Calculated properties

[DD-PBE0 on HSE06 geometries] cubic Y₂O₃ [Ia3̄], substitutional N impurity at the O site complexed with a substitutional Al impurity at the Y site, +2 charge state, spin-1/2, at the Y site with 6 O neighbors at an average distance of 2.28 Å, near-C1 symmetry: total aluminum spin population = 0.00 electrons, total nitrogen spin population = 0.77 electrons, total oxygen spin population = 0.23 electrons, total yttrium spin population = 0.00 electrons
[LAK on r2SCAN geometries] amorphous oxide of In and Zn in the atomic ratio 5:1, O atom (bonded to 4 In; 3.51 Å from the defect) at interstitial H (charge -1; as H on metal; nearest metals In at 1.9 Å, In at 1.9 Å, In at 3.2 Å, In at 3.2 Å and In at 3.5 Å) (remark: such values missed their lab check; a learned potential made the glass; usually not the lowest form at this charge; includes a lasting rearrangement of the glass; the sign means little, as η is near 1): ¹⁷O QCC (C_Q) = 2.30 MHz
[ωB97M-V//r2SCAN+rVV10] bare (100) facet of MgO, ligand transfer O* + CF4 → O-CF3* + F*, which hands F to a top Mg atom (originally bonded to 5 O), 1.41 nm² surface cell (remark: not checked against measurements): Ea from the adsorbed state = 2.56 eV, ΔETS (relative to the separated reactants) = 2.30 eV, reverse activation energy = 2.89 eV, overall activation barrier (maximum energy increase from any state to a subsequent one) = 2.56 eV
[LAK on r2SCAN geometries] amorphous oxide of In and Ga in the atomic ratio 2:1, H atom (of a hydroxyl; nearest O at 0.969 and 2.30 Å; its O has In at 2.03 Å (which has 4 O), In at 2.17 Å (6 O)) at interstitial H (charge +1; as a hydroxyl; nearest metals In at 2.4 Å, In at 2.4 Å, In at 3.0 Å, Ga at 3.1 Å and Ga at 3.1 Å) (remark: such values missed their lab check, which had only other elements; a learned potential made the glass): ²H C_Q = 0.285 MHz, ηQ = 0.10
[HSE06] Ge dangling bond (backed by two Ge and one O) with added O near the interface of GeO2 on Ge(001), in the germanium, 0.8 Å away from interface 1 (remark: one site in one model; the passivant also bonds to other atoms): total spin moment in charge state 0 = 1 Bohr magnetons, closest-neighbor bond length of the O atom, to Ge, charge state 0 = 1.741 angstrom, IAO partial charge on O (charge state 0) = -0.80 e, largest Hirshfeld atomic magnetic moment, on Ge, in charge state 0 = 0.45 Bohr magnetons
[ωB97M-V//ωB97X-D3(BJ)] gaseous Cu(nacnac)(NCMe), name: (acetonitrile)(N,N'-dimethyl-2,4-pentanediiminato)copper (remark: not checked against measurements; the ion may have a lower form; the ion is at best metastable; a dipole-bound anion wouldn't show in this basis): adiabatic electron affinity Eea = -0.16 eV
[r2SCAN+rVV10] uncovered GaN(101̄0) surface, reaction N2H4 → NHNH2* + H* (dissociative adsorption), 0.99 nm² surface cell: difference in zero-point energy between the transition state and the adsorbed state = -0.13 eV, zero-point vibrational contribution to the energy of the activated complex, relative to the separated reactants = -0.05 eV, ΔZPE_ads before reaction = 0.08 eV, ZPE correction to the reaction energy, separated reactants → product = 0.07 eV
[r2SCAN] zinc blende ZnS with Cd on 33.3% of the cation sites, stress-free, one quasi-random Zn32Cd16S48 cell (remark: not checked against measurements): unit-cell parameter a = 5.548 angstrom